Computed values

crystal & system & method & remark & lower bound on the orders of magnitude by which uptake is faster on Cu(111) than on SiOCH at 150 °C & upper limit of the log10 uptake-rate ratio Cu(111)/SiOCH at 150 °C \\
\hline
clean Cu(111) vs. SiOCH modelled as methylated a-SiO$_{2}$ with 2.8 Si-CH$_{3}$/nm² and 1.4 OH/nm² & initial uptake of bis(ethylcyclopentadienyl)ruthenium after the inhibitor butylphosphonic acid (100 Pa; a layer with a one-molecule gap in each cell wherever it stays, which leaves SiOCH with none), 10 Pa precursor partial pressure & transition-state theory on r2SCAN+rVV10 (no better than guessing on published processes) & this method missed its lab check on sticking probabilities; first steps on ideal surfaces, not a film's selectivity; one patch of a glass that a learned potential made; the limits are for a further step that takes 1 s or no time; the slab may have a lower form; this approach missed its lab check on selectivity; uptake on Cu(111) is rough; uptake on SiOCH may be too high & -9.9 & -6.0 \\